crystal & symmetry & case & theory & net atomic charge of B from Bader analysis, defect charge state +3 [e] \\
\hline
zinc blende ZnSe & F4̄3m & B replacing Se & r2SCAN meta-GGA & 0.48 \\